First-principles data

formula	space group	method	result
BaRhZnGa2	No. 123	DFT-r2SCAN	Ba 5d projected DOS at the Fermi level (states/eV per Ba atom) 1.40; Rh 4d projected DOS at the Fermi level (states/eV per Rh atom) 0.67; Zn 3d projected DOS at the Fermi level (states/eV per Zn atom) 0.011; Ga 4s projected DOS at the Fermi level (states/eV per Ga atom) 0.027; Ga 4p projected DOS at the Fermi level (states/eV per Ga atom) 0.45
MgZr4Ru5	No. 123	DFT-r2SCAN	Zr 4d projected DOS at the Fermi level (states/eV per Zr atom) 0.26; Ru 4d projected DOS at the Fermi level (states/eV per Ru atom) 0.32
TaCo6Ga5	No. 65	DFT-r2SCAN	Ta 5d projected DOS at the Fermi level (states/eV per Ta atom) 0.35; Co 3d projected DOS at the Fermi level (states/eV per Co atom) 0.39; Ga 4s projected DOS at the Fermi level (states/eV per Ga atom) 0.021; Ga 4p projected DOS at the Fermi level (states/eV per Ga atom) 0.13
Hg3Tl4O2	No. 12	r2SCAN+rVV10	Hg 5d projected DOS at the Fermi level (states/eV per Hg atom) 0.001; Tl 6s projected DOS at the Fermi level (states/eV per Tl atom) 0.017; Tl 6p projected DOS at the Fermi level (states/eV per Tl atom) 0.027; O 2p projected DOS at the Fermi level (states/eV per O atom) 0.021
Y2ZrInC	No. 123	DFT-r2SCAN	Y 4d projected DOS at the Fermi level (states/eV per Y atom) 0.43; Zr 4d projected DOS at the Fermi level (states/eV per Zr atom) 1.03; In 5s projected DOS at the Fermi level (states/eV per In atom) 0.004; In 5p projected DOS at the Fermi level (states/eV per In atom) 0.016; C 2p projected DOS at the Fermi level (states/eV per C atom) 0.070
Sc2CoNiAl4	Amm2	DFT-r2SCAN	Sc 3d projected DOS at the Fermi level (states/eV per Sc atom) 0.81; Co 3d projected DOS at the Fermi level (states/eV per Co atom) 0.83; Ni 3d projected DOS at the Fermi level (states/eV per Ni atom) 0.32; Al 3p projected DOS at the Fermi level (states/eV per Al atom) 0.36
MnCu6Zn2	No. 12	DFT-r2SCAN	Mn 3d projected DOS at the Fermi level (states/eV per Mn atom) 0.40; Cu 3d projected DOS at the Fermi level (states/eV per Cu atom) 0.084; Zn 3d projected DOS at the Fermi level (states/eV per Zn atom) 0.007
Ca3Mg2Ni13	No. 166	DFT-r2SCAN	Ca 3d projected DOS at the Fermi level (states/eV per Ca atom) 0.21; Ni 3d projected DOS at the Fermi level (states/eV per Ni atom) 0.77
LaIr2GaSi	No. 129	DFT-r2SCAN	La 5d projected DOS at the Fermi level (states/eV per La atom) 0.82; La 4f projected DOS at the Fermi level (states/eV per La atom) 0.11; Ir 5d projected DOS at the Fermi level (states/eV per Ir atom) 0.44; Ga 4s projected DOS at the Fermi level (states/eV per Ga atom) 0.070; Ga 4p projected DOS at the Fermi level (states/eV per Ga atom) 0.69; Si 3p projected DOS at the Fermi level (states/eV per Si atom) 0.26
Am6MoO12	No. 148	DFT-r2SCAN	Am 6d projected DOS at the Fermi level (states/eV per Am atom) 0.008; Am 5f projected DOS at the Fermi level (states/eV per Am atom) 0.18; Mo 4d projected DOS at the Fermi level (states/eV per Mo atom) 0.075; O 2p projected DOS at the Fermi level (states/eV per O atom) 0.019
ScMgAu2Ga2	No. 164	DFT-r2SCAN	Sc 3d projected DOS at the Fermi level (states/eV per Sc atom) 0.85; Au 5d projected DOS at the Fermi level (states/eV per Au atom) 0.10; Ga 4s projected DOS at the Fermi level (states/eV per Ga atom) 0.022; Ga 4p projected DOS at the Fermi level (states/eV per Ga atom) 0.40
Nb6InSb	No. 200	DFT-r2SCAN	Nb 4d projected DOS at the Fermi level (states/eV per Nb atom) 1.37; In 5s projected DOS at the Fermi level (states/eV per In atom) 0.032; In 5p projected DOS at the Fermi level (states/eV per In atom) 0.49; Sb 5s projected DOS at the Fermi level (states/eV per Sb atom) 0.031; Sb 5p projected DOS at the Fermi level (states/eV per Sb atom) 0.19
Sc2RhPd	No. 123	DFT-r2SCAN	Sc 3d projected DOS at the Fermi level (states/eV per Sc atom) 0.47; Rh 4d projected DOS at the Fermi level (states/eV per Rh atom) 0.40; Pd 4d projected DOS at the Fermi level (states/eV per Pd atom) 0.18
RuZn5	Immm	DFT-r2SCAN	Ru 4d projected DOS at the Fermi level (states/eV per Ru atom) 0.86; Zn 3d projected DOS at the Fermi level (states/eV per Zn atom) 0.008
TiCuZnIn	Pmmm	DFT-r2SCAN	Ti 3d projected DOS at the Fermi level (states/eV per Ti atom) 0.97; Cu 3d projected DOS at the Fermi level (states/eV per Cu atom) 0.11; Zn 3d projected DOS at the Fermi level (states/eV per Zn atom) 0.008; In 5s projected DOS at the Fermi level (states/eV per In atom) 0.013; In 5p projected DOS at the Fermi level (states/eV per In atom) 0.27
Nb4AuB2S	No. 187	DFT-r2SCAN	Nb 4d projected DOS at the Fermi level (states/eV per Nb atom) 0.71; Au 5d projected DOS at the Fermi level (states/eV per Au atom) 0.14; B 2p projected DOS at the Fermi level (states/eV per B atom) 0.093; S 3p projected DOS at the Fermi level (states/eV per S atom) 0.070
Y4CoIn3	No. 123	DFT-r2SCAN	Y 4d projected DOS at the Fermi level (states/eV per Y atom) 0.46; Co 3d projected DOS at the Fermi level (states/eV per Co atom) 0.13; In 5s projected DOS at the Fermi level (states/eV per In atom) 0.027; In 5p projected DOS at the Fermi level (states/eV per In atom) 0.21
Sc5MgIn3	No. 193	DFT-r2SCAN	Sc 3d projected DOS at the Fermi level (states/eV per Sc atom) 0.74; In 5s projected DOS at the Fermi level (states/eV per In atom) 0.003; In 5p projected DOS at the Fermi level (states/eV per In atom) 0.13
Y3Mg2Cu3	No. 193	DFT-r2SCAN	Y 4d projected DOS at the Fermi level (states/eV per Y atom) 1.15; Cu 3d projected DOS at the Fermi level (states/eV per Cu atom) 0.062
Tl3AsPo3	No. 160	r2SCAN+rVV10	Tl 6s projected DOS at the Fermi level (states/eV per Tl atom) 0.003; Tl 6p projected DOS at the Fermi level (states/eV per Tl atom) 0.018; As 4s projected DOS at the Fermi level (states/eV per As atom) 0.004; As 4p projected DOS at the Fermi level (states/eV per As atom) 0.012; Po 6p projected DOS at the Fermi level (states/eV per Po atom) 0.063
Hf2PdAg3	P4mm	DFT-r2SCAN	Hf 5d projected DOS at the Fermi level (states/eV per Hf atom) 0.49; Pd 4d projected DOS at the Fermi level (states/eV per Pd atom) 0.090; Ag 4d projected DOS at the Fermi level (states/eV per Ag atom) 0.025
Bi2CoSbO8	No. 65	r2SCAN+U	Bi 6s projected DOS at the Fermi level (states/eV per Bi atom) 0.21; Bi 6p projected DOS at the Fermi level (states/eV per Bi atom) 0.006; Co 3d projected DOS at the Fermi level (states/eV per Co atom) 0.062; Sb 5s projected DOS at the Fermi level (states/eV per Sb atom) 0.020; Sb 5p projected DOS at the Fermi level (states/eV per Sb atom) 0.017; O 2p projected DOS at the Fermi level (states/eV per O atom) 0.12
CoZnSn	No. 11	DFT-r2SCAN	Co 3d projected DOS at the Fermi level (states/eV per Co atom) 0.60; Zn 3d projected DOS at the Fermi level (states/eV per Zn atom) 0.010; Sn 5s projected DOS at the Fermi level (states/eV per Sn atom) 0.044; Sn 5p projected DOS at the Fermi level (states/eV per Sn atom) 0.32
Sc4PTe3	Cmmm	DFT-r2SCAN	Sc 3d projected DOS at the Fermi level (states/eV per Sc atom) 0.86; P 3p projected DOS at the Fermi level (states/eV per P atom) 0.028; Te 5s projected DOS at the Fermi level (states/eV per Te atom) 0.003; Te 5p projected DOS at the Fermi level (states/eV per Te atom) 0.061